Q: What does PET-OMat-S (machine-learned potential) give for monoclinic Mg$_4$SrO$_5$ (space group No. 12) (+1.5% biaxial strain in the (001) plane)?
A: The energy relative to the unstrained cell is 3.209 meV/atom and the mean in-plane stress, positive in tension is 2.881 GPa.

Q: What does PET-MAD-S 1.6 (machine-learned potential) give for HfCo6Ge6 (space group P6/mmm) (+1.6% biaxial strain in the (10-10) plane)?
A: The energy relative to the unstrained cell is 7.569 meV/atom and the mean in-plane stress, positive in tension is 5.728 GPa.

Task: estimate the MACE-MPA-0 (machine-learned potential) result for orthorhombic TlK$_2$PO$_4$ (space group No. 44) (+0.75% biaxial strain in the (001) plane).
Answer: energy relative to the unstrained cell 0.433 meV/atom and mean in-plane stress, positive in tension 0.498 GPa

Task: estimate the rigid-ion Morse (force field) result for tetragonal calcium titanate (-4.5% biaxial strain in the (001) plane).
Answer: energy relative to the unstrained cell 45.86 meV/atom and mean in-plane stress, positive in tension -15.62 GPa

Q: What does SevenNet-l3i5 (machine-learned potential) give for orthorhombic Ta$_3$O$_8$ (space group No. 51) (+1.5% uniaxial strain along [010], other dimensions held)?
A: The energy relative to the unstrained cell is 5.033 meV/atom and the uniaxial stress, positive in tension is 7.623 GPa.

Task: estimate the SevenNet-l3i5 (machine-learned potential) result for monoclinic Ni$_2$Sr$_2$As$_2$N (space group No. 12) (+2% uniaxial strain along [001], other dimensions held).
Answer: energy relative to the unstrained cell 1.898 meV/atom and uniaxial stress, positive in tension 1.463 GPa

Task: estimate the r2SCAN+D3(BJ)+SOC result for pyrite platinum pernitride (+1.6% biaxial strain in the (001) plane, other dimensions held).
Answer: energy relative to the unstrained cell 12.39 meV/atom and mean in-plane stress, positive in tension 12.79 GPa

Q: What does MEAM (force field) give for L10 CoPt (space group P4/mmm) (+4.5% biaxial strain in the (001) plane, other dimensions held)?
A: The energy relative to the unstrained cell is 80.10 meV/atom and the mean in-plane stress, positive in tension is 18.60 GPa.

Task: estimate the DFT (PBEsol) result for orthorhombic ordered CuInSe$_{1.75}$S$_{0.25}$ (space group No. 44) (-1.2% uniaxial strain along [010]).
Answer: energy relative to the unstrained cell 0.774 meV/atom and uniaxial stress, positive in tension -0.808 GPa

Q: What does PET-OMAD-S+D3(BJ) (machine-learned potential) give for C18H12Br4 (space group P-1) (+2.4% biaxial strain in the (001) plane, other dimensions held)?
A: The energy relative to the unstrained cell is 0.906 meV/atom and the mean in-plane stress, positive in tension is 0.459 GPa.

Q: What does rVV10 give for triclinic C$_2$H$_8$ClN$_5$O (space group No. 2) (-4.5% uniaxial strain along [001], other dimensions held)?
A: The energy relative to the unstrained cell is 3.740 meV/atom and the uniaxial stress, positive in tension is -3.107 GPa.

Q: What does DFT (PBEsol) give for CaSiF6 (space group R-3) (uniaxial [0001] strain of +2%, laterally clamped) (remark: doubtful: the pseudopotential, basis or grid may have caused an error)?
A: The energy relative to the unstrained cell is 0.149 meV/atom.

Task: estimate the SevenNet-l3i5 (machine-learned potential) result for scrutinyite-type tin dioxide (+2.4% uniaxial strain along [001], other dimensions held).
Answer: energy relative to the unstrained cell 6.172 meV/atom and uniaxial stress, positive in tension 6.547 GPa

Q: What does PET-OMat-S (machine-learned potential) give for CeRu2As2 (space group I4/mmm) (+2% biaxial strain in the (001) plane)?
A: The energy relative to the unstrained cell is 9.528 meV/atom and the mean in-plane stress, positive in tension is 4.185 GPa.

Task: estimate the DFT (PBEsol) result for wurtzite-stannite SnHgAg$_2$Se$_4$ (+3% uniaxial strain along [010]).
Answer: energy relative to the unstrained cell 2.865 meV/atom and uniaxial stress, positive in tension 1.161 GPa

Task: estimate the SevenNet-0 (machine-learned potential) result for rhombohedral BiInCs$_2$I$_6$ (space group No. 146) (+2.25% shear strain between [1-100] and [0001]) (remark: doubtful: it relaxed to a cell whose proportions differ from the given one's by over 8%).
Answer: energy relative to the unstrained cell 0.450 meV/atom and shear stress 0.066 GPa

Task: estimate the DFT (PBEsol) result for cubic Co$_7$Fe (space group No. 225) (+2% biaxial strain in the (001) plane, other dimensions held).
Answer: energy relative to the unstrained cell 12.80 meV/atom and mean in-plane stress, positive in tension 9.516 GPa

Q: What does MEAM (force field) give for palladium (Pd) (-1.5% biaxial strain in the (111) plane)?
A: The energy relative to the unstrained cell is 6.588 meV/atom and the mean in-plane stress, positive in tension is -5.034 GPa.

Q: What does PET-OMAD-S (machine-learned potential) give for tetragonal CuMo$_2$Al$_3$ (space group No. 123) (-1% biaxial strain in the (001) plane)?
A: The energy relative to the unstrained cell is 2.080 meV/atom and the mean in-plane stress, positive in tension is -2.246 GPa.

Q: What does EAM (force field) give for tetragonal Mo$_5$Ta$_2$Ti (space group No. 139) (+1.6% uniaxial strain along [110])?
A: The energy relative to the unstrained cell is 3.337 meV/atom and the uniaxial stress, positive in tension is 4.129 GPa.

Task: estimate the Stillinger-Weber (force field) result for CdZn2SeTe2 (space group P3m1) (+0.75% uniaxial strain along [11-20]).
Answer: energy relative to the unstrained cell 0.288 meV/atom and uniaxial stress, positive in tension 0.421 GPa

Q: What does PET-OMat-S (machine-learned potential) give for tetragonal Ru$_2$TaZr (space group No. 123) (+2.4% uniaxial strain along [100], other dimensions held)?
A: The energy relative to the unstrained cell is 9.021 meV/atom and the uniaxial stress, positive in tension is 6.958 GPa.

Q: What does DFT (r2SCAN) give for tetragonal Au$_2$Ag$_5$ (space group No. 139) (+1% biaxial strain in the (100) plane)?
A: The energy relative to the unstrained cell is 2.041 meV/atom and the mean in-plane stress, positive in tension is 1.909 GPa.

Task: estimate the PET-OMat-S (machine-learned potential) result for Sn3GeSi8 (space group Cm) (-0.75% uniaxial strain along [001]).
Answer: energy relative to the unstrained cell 0.351 meV/atom and uniaxial stress, positive in tension -0.584 GPa

Task: estimate the DFT (PBEsol) result for monoclinic HfO2 (space group P21/c) (+4.5% shear strain between [010] and [001]).
Answer: energy relative to the unstrained cell 7.381 meV/atom and shear stress 4.607 GPa

Task: estimate the SevenNet-l3i5+D3(BJ) (machine-learned potential) result for hexagonal magnesium indium sulfide (MgIn$_2$S$_4$) (space group No. 186) (+1% uniaxial strain along [1-100], other dimensions held).
Answer: energy relative to the unstrained cell 0.602 meV/atom and uniaxial stress, positive in tension 0.826 GPa

Q: What does DFT (r2SCAN) give for monoclinic ordered Ba$_2$CaSn$_{0.5}$Ge$_{0.5}$Te$_4$ (space group No. 12) (+4.5% shear strain between [001] and [010])?
A: The energy relative to the unstrained cell is 9.036 meV/atom and the shear stress is 1.725 GPa.

Task: estimate the DFT (PBEsol) result for cubic SnBa$_6$O$_8$ (space group No. 225) (+3% biaxial strain in the (001) plane) (remark: doubtful: two programs disagree under PBEsol).
Answer: energy relative to the unstrained cell 15.71 meV/atom

Q: What does PET-OMat-S (machine-learned potential) give for monoclinic Fe$_2$RhOsLa$_4$Si$_8$ (space group No. 8) (+1.5% biaxial strain in the (001) plane, other dimensions held)?
A: The energy relative to the unstrained cell is 6.889 meV/atom and the mean in-plane stress, positive in tension is 3.801 GPa.

Task: estimate the DFT (r2SCAN) result for Mg6SeS2Te3 (space group P31m) (+0.5% biaxial strain in the (0001) plane).
Answer: energy relative to the unstrained cell 0.311 meV/atom and mean in-plane stress, positive in tension 0.383 GPa

Q: What does DFT (r2SCAN) give for monoclinic GaB$_4$AsSb$_4$ (space group No. 8) (-3.6% biaxial strain in the (001) plane) (remark: doubtful)?
A: The energy relative to the unstrained cell is 33.38 meV/atom.

Task: estimate the DFT (PBEsol) result for rhombohedral Ag$_6$AsPO$_8$ (space group No. 146) (-1.5% biaxial strain in the (10-10) plane).
Answer: energy relative to the unstrained cell 1.008 meV/atom and mean in-plane stress, positive in tension -0.641 GPa